DFT results

According to r²SCAN, N on P's site next to a vacancy of P in zinc-blende InP (F-43m) (charge -1) (remark: such values missed their lab check, which had only other elements; one k-point can split like atoms by about 0.3 eV) has a P 2p XPS binding energy shift from the pristine host (initial-state approximation, one atom 6.3 Å away from the defect center) of -0.35 eV and an In 3d XPS binding energy shift from the pristine host (initial-state approximation, one atom 6.9 Å away from the defect center) of -0.32 eV.
At the r²SCAN level, Mg on Ga's site next to interstitial H in zinc-blende GaP (F-43m) (charge 0) (remark: such values missed their lab check, which had only other elements; one k-point can split like atoms by about 0.3 eV) shows a P 2p XPS binding energy shift from the pristine host (initial-state approximation, one atom 2.3 Å away from the defect center) of 0.59 eV, a P 2p XPS binding energy shift from the pristine host (initial-state approximation, one atom 2.5 Å away from the defect center) of -0.54 eV, an initial-state contribution to the P 2p XPS binding-energy shift from the pristine crystal, averaged over 2 atoms 2.8 Å from the defect centre of -0.59 eV, an initial-state contribution to the Ga 2p XPS binding-energy shift from the pristine crystal, averaged over 2 atoms 3.6 Å from the defect centre of 0.07 eV, a Ga 2p XPS binding energy shift from the pristine host (initial-state approximation, one atom 3.7 Å away from the defect center) of 0.20 eV and an initial-state contribution to the Ga 2p XPS binding-energy shift from the pristine crystal, averaged over 2 atoms 3.8 Å from the defect centre of -0.06 eV.